First-principles data

PET-OMAD-S (machine-learned potential) predicts that rhombohedral BeMg3S2Se2 in R3m has an elastic modulus C44 of 13.15 GPa, a Poisson's ratio (Hill) of 0.349, a polycrystalline P-wave velocity of 5.319 km/s, a polycrystalline transverse sound velocity of 2.563 km/s and a Debye temperature from elastic constants of 306.3 K.
GGA-PBEsol predicts that rhombohedral In2Al5As5P2 in R3m has a heat of formation of -0.36 eV atom⁻¹.